Computed values

We ran r2SCAN on tetragonal Al4 In1 Rh1 Sc1 (P4/mmm) and found that its states at the Fermi level is 0.28 per eV per atom.
We ran r2SCAN on monoclinic C1 N3 O2 Sc6 (C2/m) and found that its states at the Fermi level is 0.14 per eV per atom.
When monoclinic Cl6 Tl1 V2 (C2/m) is calculated with r2SCAN+U+rVV10, the states at the Fermi level is 0.37 per eV per atom.
When monoclinic Bi1 In2 Mg8 (C2/m) is calculated with r2SCAN, the states at the Fermi level is 0.42 per eV per atom.
When hexagonal In3 La8 Ni1 (P63mc) is calculated with r2SCAN, the states at the Fermi level is 0.75 per eV per atom.
When trigonal Ba2 In7 Mg12 (P-3) is calculated with r2SCAN, the states at the Fermi level is 0.46 per eV per atom.
We ran r2SCAN on Ti6InSb (Amm2) and found that its states at the Fermi level is 0.59 per eV per atom.
When monoclinic Nb2 Rh1 S6 (C2/m) is calculated with r2SCAN+rVV10, the states at the Fermi level is 0.22 per eV per atom.
When hexagonal La1 P4 Rh6 (P-6m2) is calculated with r2SCAN, the states at the Fermi level is 0.45 per eV per atom.
We ran r2SCAN on monoclinic Ir1 Ru1 Y4 (P21/c) and found that its states at the Fermi level is 0.47 per eV per atom.
We ran r2SCAN on tetragonal Pd1 Sc4 Zn3 (P4/mmm) and found that its states at the Fermi level is 0.70 per eV per atom.
We ran r2SCAN on orthorhombic Ga3 Pt5 Sr1 (Cmcm) and found that its states at the Fermi level is 0.34 per eV per atom.
When orthorhombic Pd1 Pt1 Ru1 Ta1 (Pmmm) is calculated with r2SCAN, the states at the Fermi level is 0.67 per eV per atom.
When trigonal Ba1 Ga2 Pt2 Sr1 (P-3m1) is calculated with r2SCAN, the states at the Fermi level is 0.54 per eV per atom.
We ran r2SCAN on orthorhombic Au1 Ga3 La2 (Pmm2) and found that its states at the Fermi level is 0.65 per eV per atom.
We ran r2SCAN on monoclinic Mn8 Sc1 Zr3 (Cm) and found that its states at the Fermi level is 0.71 per eV per atom.